DFT results

## Sc2Hf4Sn3N3 [C2/c]
r2SCAN results
field gradient Vzz (Sc): 1.11 ×10²¹ V/m²
field gradient's asymmetry (Sc): 0.40
quadrupole coupling size (Sc): 5.92 MHz
highest NQR line (Sc): 1.25 MHz

## Pd2SbTe3 [P-3m1]
r2SCAN results
field gradient Vzz (Sb): 13.6 ×10²¹ V/m²
field gradient's asymmetry (Sb): 0.00
quadrupole coupling size (Sb): 179 MHz
highest NQR line (Sb): 53.6 MHz
field gradient Vzz (Te): 7.81 ×10²¹ V/m²
field gradient's asymmetry (Te): 0.23

## F9Mg2NiTl3 [P-3m1, no. 164]
r2SCAN+U results
field gradient Vzz (Mg): 0.013 ×10²¹ V/m²
field gradient's asymmetry (Mg): 0.04
quadrupole coupling size (Mg): 0.065 MHz
highest NQR line (Mg): 0.019 MHz
field gradient Vzz (Ni): 0.00 ×10²¹ V/m²

## Pd3Se2 [R32, no. 155]
r2SCAN results
field gradient Vzz (Se): 2.44 ×10²¹ V/m²
field gradient's asymmetry (Se): 0.00

## AgPd2Zn2 [P4/mbm, no. 127]
r2SCAN results
field gradient Vzz (Pd): -6.09 ×10²¹ V/m²
field gradient's asymmetry (Pd): 0.32
quadrupole coupling size (Pd): 97.1 MHz
highest NQR line (Pd): 28.6 MHz
field gradient Vzz (Ag): 2.87 ×10²¹ V/m²
field gradient's asymmetry (Ag): 0.00

## Ir3PtSi4Y2 [P-4m2, no. 115]
r2SCAN results
field gradient Vzz (Y): 5.06 ×10²¹ V/m²
field gradient's asymmetry (Y): 0.14

## Zn7Zr [P4/mmm, no. 123]
r2SCAN results
field gradient Vzz (Zr): 1.85 ×10²¹ V/m²
field gradient's asymmetry (Zr): 0.00
quadrupole coupling size (Zr): 7.87 MHz
highest NQR line (Zr): 2.36 MHz

## CdIn2IrRb [P4/mmm, no. 123]
r2SCAN results
field gradient Vzz (In): -44.2 ×10²¹ V/m²
field gradient's asymmetry (In): 0.08
quadrupole coupling size (In): 826 MHz
highest NQR line (In): 138 MHz

## Cd2O6PaSc [R3, no. 146]
r2SCAN results
field gradient Vzz (Sc): 0.38 ×10²¹ V/m²
field gradient's asymmetry (Sc): 0.00
quadrupole coupling size (Sc): 2.00 MHz
highest NQR line (Sc): 0.429 MHz
field gradient Vzz (Pa): 3.85 ×10²¹ V/m²
field gradient's asymmetry (Pa): 0.00

## Mg2O7Ta2 [P-1, no. 2]
r2SCAN results
field gradient Vzz (Mg): 1.86 ×10²¹ V/m²
field gradient's asymmetry (Mg): 0.75
quadrupole coupling size (Mg): 8.95 MHz
highest NQR line (Mg): 2.47 MHz
field gradient Vzz (Ta): -9.34 ×10²¹ V/m²
field gradient's asymmetry (Ta): 0.86

## BaCsNpO4 [I4mm, no. 107]
r2SCAN+U results
field gradient Vzz (Cs): -2.98 ×10²¹ V/m²
field gradient's asymmetry (Cs): 0.09
quadrupole coupling size (Cs): 0.247 MHz
highest NQR line (Cs): 0.053 MHz
field gradient Vzz (Ba): -2.57 ×10²¹ V/m²
field gradient's asymmetry (Ba): 0.01

## Ca2MoO6Sn [P21/c, no. 14]
r2SCAN results
field gradient Vzz (Ca): -2.42 ×10²¹ V/m²
field gradient's asymmetry (Ca): 0.08
quadrupole coupling size (Ca): 2.39 MHz
highest NQR line (Ca): 0.511 MHz
field gradient Vzz (Sn): -5.77 ×10²¹ V/m²
field gradient's asymmetry (Sn): 0.54